DFT results

Au6Ag2Zn3 (space group C2/m) was studied in PBEsol, where its mean atomic volume equals 16 Å³/atom.
Within HSE06, CdO (space group I4/mcm) is found to have a ΔE_f of -1.0 eV atom⁻¹. In experiments on CdO (monteponite, Fm-3m), the formation enthalpy is -258.35 kJ/mol.
the MoW₂Nb (110) surface (space group F4̄3m) (slab thickness = 6.7 Å) was studied in r²SCAN, where its E_surf equals 3.3 J/m2.
Within PET-MAD-S 1.6 (machine-learned potential), GaAuGeSe₄ (space group C2) is found to have a mean atomic volume of 25 Å³/atom.